Computed values

rock-salt UN
functional: r²SCAN+rVV10
remark: in its own antiferromagnetic order
net magnetic moment μ: 0.00 μB per atom

CaFeSi2O6 (C2/c)
functional: r²SCAN+U
remark: in its own antiferromagnetic order
net magnetic moment μ: 0.00 μB per atom

C40 NbSi2 (P6222)
functional: r²SCAN0
net magnetic moment μ: 0.00 μB per atom

L12 Rh3Ta
functional: r²SCAN+D4
net magnetic moment μ: 0.00 μB per atom